{"formula": "Pt(111) (clean surface)", "case": "N atom (in C6H18HfN3; bonded to 2 C and Hf, and to Pt of the surface) of the adsorbed product of the step Hf(NMe2)4 → Hf(NMe2)3* + NMe2*, at a coverage of 0.94/nm²", "xc": "r²SCAN+rVV10", "remark": "the program warned about the relaxation's electronic state; the product may have lower forms", "d_N-C [Å]": 1.47, "d_N-Hf [Å]": 2.19, "distance from adsorbate N to the bonded surface Pt atom [Å]": 2.15, "Δz above the uppermost heavy atom of the adsorbate-free surface [Å]": 2.4}
{"formula": "bilayer of GaSe-type GaInS2 (S-In-Ga-S from the bottom) on GaSe-type GaInS2 (S-Ga-In-S from the bottom) in AbbA CbbC stacking", "case": "site letters run upward through the stack, cations lowercase and anions uppercase", "xc": "r²SCAN+rVV10", "remark": "not checked against measurements", "highest valence-band energy minus the top-side vacuum energy, at 0.21 of the way from the Γ point to the K point [eV]": -6.123, "wavefunction weight on layer 1 from the bottom at the valence band edge E_v [%]": 50, "wavefunction weight on layer 2 from the bottom at the valence band edge E_v [%]": 50, "conduction band minimum at Γ relative to the top vacuum level [eV]": -4.118, "CBM weight on layer 1 from the bottom [%]": 50, "CBM weight on layer 2 from the bottom [%]": 50}
{"formula": "SiO2 film on (1-100)-oriented 4H-SiC", "case": "O atom (bonded to 1 C at 1.34 Å and 1 Si at 1.64 Å with an angle of 139°; bonded to the added C; 1.3 Å into the amorphous SiO2 from the interface) at interstitial C (charge -1; spin moment 1 μB; 1.2 Å into the amorphous SiO2 from the interface) in a stack", "xc": "r²SCAN ΔSCF on HSE06 geometries", "remark": "atoms' shifts narrowly missed their lab check; one small model of the interface; the mean of any spin-split line", "O 1s BE shift vs. the same atom without the defect [eV]": -0.14}
{"formula": "unmodified copper (110)", "case": "ordered monolayer of the phosphonic acid C4H11O3P (R-PO(OH)2 → RPO3H* + ½ H2, R = butyl)", "xc": "r²SCAN+rVV10 on rev-vdW-DF2 geometries", "remark": "not checked against measurements; a thicker slab binds a little more weakly; a small difference, which magnifies errors", "reaction energy per additional molecule as coverage goes from 3.19 to 3.72 nm⁻² (negative if favourable) [eV]": -3.1, "reaction energy per additional molecule as coverage goes from 3.72 to 4.46 nm⁻² (negative if favourable) [eV]": -2.6}
{"formula": "CoSi (cobalt monosilicide)", "sg": "P2_13, #198", "case": "diffusion of interstitial Br, via a kick-out step in which Br replaces a lattice Co atom", "xc": "RPBE on rescaled r²SCAN geometries", "remark": "not checked against measurements; the small cell strains the interstitial, raising its energy; the small cell strains the saddle, raising its energy; an unconverged hop may be higher", "3D migration energy barrier E_m without zero-point correction [eV]": 0.96, "energy barrier to diffusion in 3D with zero-point vibrational energy from r2SCAN [eV]": 0.96}
{"formula": "α-cristobalite SiO2(101) with 4.9 single silanols per nm²", "case": "band of the bend of CH bonded to two C and Hf (the highest in wavenumber of 4 such; 2 modes per cell) at the reacting site after the step O-H* + Hf(MeCp)2Me(OMe) → O-Hf(MeCp)2Me* + MeOH, 1.6 nm² cell", "xc": "r²SCAN+rVV10", "remark": "the product may have lower forms", "fraction of the band's vibrational character from the assigned motion [%]": 80}
{"formula": "Ru(0001) (clean)", "case": "band of the C-H stretch of CH bonded to two C and Ru (7 modes per cell) at the reacting site after the step RuCp2 → C10H9Ru* + H* (RuCp2 dissociates at a C-H bond of a ring), 1.0 nm² supercell", "xc": "rev-vdW-DF2", "remark": "the product may have lower forms", "mean bond length ⟨r⟩ of the stretching bonds [Å]": 1.090}
{"formula": "single Mg atom on free-standing monolayer 1H-MoTe2 with a single Mo vacancy", "case": "at the transition state for crossing the sheet", "xc": "r²SCAN+rVV10", "remark": "the spin state depends on the k-mesh", "μ_Mg (Hirshfeld) [Bohr magnetons]": 0.02, "total spin moment M_tot [Bohr magnetons]": 2}
{"formula": "m-HfO2(010) sandwiched by Pt(111) electrodes", "case": "O atom (bonded to 1 Si at 1.68 Å and 2 Hf at 2.06 to 2.17 Å; bonded to the added Si; 3.9 Å into the monoclinic HfO2(010) from the electrode's outer plane) at Si on Hf's site (3.2 Å into the monoclinic HfO2(010) from the electrode's outer plane) in a stack", "xc": "PBEsol ΔSCF on r²SCAN geometries", "remark": "atoms' shifts narrowly missed their lab check; one small model of the interface; atoms move off their sites; the oxide's binding energies are probably too high", "Fermi-level-referenced O 1s binding energy (calibrated with one measured line) [eV]": 530.97}
{"formula": "HfO2 (hafnia)", "sg": "Pca2_1, #29", "case": "Ta incorporated on the Hf sublattice (Ta_Hf), charge 0, spin 1/2, about C1 symmetry, nucleus: O with 1 Ta at 2.02 Å and 2 Hf at 2.13 to 2.15 Å, 2.02 Å from the atom with the most spin", "xc": "HSE06", "remark": "the electron may be partly the host's own", "isotropic ¹⁷O hyperfine constant A_iso [MHz]": 3.21, "¹⁷O dipolar hyperfine coupling T (A∥ = a_iso + 2T) [MHz]": -3.23, "¹⁷O C_Q [MHz]": 2.57, "EFG asymmetry parameter η": 0.25, "spin density integrated over the atom's Voronoi cell [electrons]": 0.037, "N_p↑ − N_p↓ in the atom's PAW sphere [electrons]": 0.003}
{"formula": "first intermediate along the aqueous acid-hydrolysis pathway, with H3O⁺, for the Si-O bond of SiF3-OSi(OH)3 (SiO2 cluster)", "case": "6 further explicit waters, etchant at 1 mol/L, associative path; at this point: adduct", "xc": "ωB97M-V/SMD//B3LYP-D4", "Wiberg bond index of the Si–O bond to the leaving group": 0.67, "intrinsic atomic orbital (IAO) charge on the Si center [e]": 2.01, "leaving-oxygen IAO charge [e]": -1.02}
{"formula": "ZrN (zirconium mononitride)", "sg": "Fm-3m, #225", "case": "W randomly substituted for Zr, 2.9 defects per 100 lattice sites, i.e. 6% of the Zr sublattice", "xc": "LDA on PBEsol geometries", "DOS at E_F [states/(eV atom)]": 0.32}
{"formula": "monoclinic zirconium dioxide", "sg": "P2_1/c, #14", "case": "complex formed by C incorporated on the O sublattice and Ta incorporated on the Zr sublattice (C_O–Ta_Zr), charge -1, on the O site with 4 Zr at 2.15 to 2.27 Å, atom: C with 1 Ta at 1.98 Å and 3 Zr at 2.18 to 2.24 Å, part of the defect", "xc": "PBEsol ΔSCF on r²SCAN geometries", "remark": "such values missed their lab check; less sure, as charge may have moved towards the hole", "C 1s core-level shift with respect to the carbon interstitial in the +4 charge state [eV]": -10.57}
{"formula": "cubic yttria", "sg": "Ia-3, #206", "case": "complex formed by Ca incorporated on the Y sublattice and F incorporated on the O sublattice (Ca_Y–F_O), charge -1, spin 1/2, on the Y site with 6 O at a mean 2.28 Å, about C1 symmetry, nucleus: O with 4 Y at 2.21 to 2.30 Å, 4.55 Å from the atom with the most spin", "xc": "r²SCAN on HSE06 geometries", "spin density integrated over the atom's Voronoi cell [electrons]": 0.066}
{"formula": "Ir(111) with 0.25 ML O in fcc hollow sites (2×2)", "case": "etch step *Ir + *OH + HBr(g) → *Ir-Br + H2O(g) (HBr turning OH into H2O; once the site has reacted with 1 HBr), surface unit cell of 1.02 nm²", "xc": "r²SCAN+rVV10", "remark": "not checked against measurements; a higher saddle may lie on the way; no saddle was found; the barrier from the intact adsorbed state is unknown; the reference surface relaxed to a lower form", "highest overall barrier between any state and a later state, with the desorption step counted [eV]": 0.68}
{"formula": "hydroxyl-terminated α-Al2O3(0001) (15.3 μ-OH/nm²)", "case": "gain peak (mostly the O-H stretch of OH bonded to two Al) in the infrared difference spectrum (after less before, reacting groups only, field normal to the surface, 20 cm-1 line width) of the step O-H* + O-SiMe2(NMe2)* → (O)2SiMe2* + HNMe2 (earlier: SiMe2(NMe2)2 binds at O-H and loses NMe2 as HNMe2), 1.4 nm² supercell", "xc": "r²SCAN+rVV10", "remark": "such values missed their lab check in r2SCAN+rVV10; the product may have lower forms", "harmonic vibrational frequency [cm^-1]": 3872}